Crystal, Space group, Case, Functional, Remark, Result, lab value
Ge3Sn, P-4m2, -, GGA-PBE, -, lattice constant a 4.231 Å; lattice constant c 6.008 Å, -
RuCo3Si8, Pm-3m, -, RPBE, -, density of states within about 0.4 eV of the Fermi level 0.451 states/eV per atom, -
Ni2CoCl5Br, Cm, -, rev-vdW-DF2, -, formation energy -0.70 eV/atom, -
HfSTe, -, "vanadium atom occupying a Hf lattice site in a sheet, under +2% of biaxial strain in its plane, 14.3% V", HSEsol, "doubtful: the k-mesh, or the interpolation on it, may be too coarse", calculated widest gap near the Fermi level 0.491 eV; calculated gap between filled and empty levels 0.273 eV; net spin moment of the cell 1 μB; largest spin moment on one atom 2.531 μB, -
cubic scandium dodecaboride(001) surface, -, 3.7 Å film, GGA-PBEsol, -, mean distance to the nearest neighbour 1.732 Å; distance between the film's outermost nuclei 2.474 Å; shortest distance between two atoms 1.643 Å, -
Ag (silver), R-3m, "(0001) surface plane, 21.8 Å film", r²SCAN, -, work function 4.41 eV, "Ag (phase not stated): work function 4.26 eV (relatively uncertain, photoemission)"
CoNi2Cu, Pmm2, "(110) surface, 8.0 Å film", SevenNet-0 (machine-learned potential), -, surface energy 1.61 J/m2, -
PbF2 (lead fluoride), P4_12_12, "(001) surface plane, 12.1 Å film", SevenNet-0 (machine-learned potential), -, surface energy 0.26 J/m2, -
MnKCsH6(110) surface, F-43m, 9.0 Å film, GGA-PBE, -, ionization potential 4.89 eV, -
Si2N2O (disilicon dinitride oxide), Cmc2_1, "(010) surface plane, 11.0 Å film", GGA-PBEsol, -, electron affinity 3.11 eV, -
fcc rhodium, -, -, MS2, -, density of states within about 0.4 eV of the Fermi level 1.254 states/eV per atom, -
ordered Ga0.5Al0.5As(010) surface, Cm, 6.0 Å film, r²SCAN, -, electron affinity 4.41 eV, -
YNi2B2C, I4/mmm, "neutral C vacancy, 30-atom cell", rev-vdW-DF2, -, density of states within about 0.4 eV of the Fermi level 0.408 states/eV per atom, -
rock-salt CaS, Fm-3m, -, AM05, -, calculated band gap 2.24 eV, band gap 4.41 eV
rock-salt TiN, Fm-3m, "neutral N vacancy, 54-atom cell, Ti-rich", optB86b-vdW, doubtful: it includes the strain energy of another functional's geometry, formation energy -0.83 eV, -
MgZn3O4, P3m1, "(11-20) surface, 6.6 Å film", GGA-PBE, -, surface energy 0.99 J/m2, -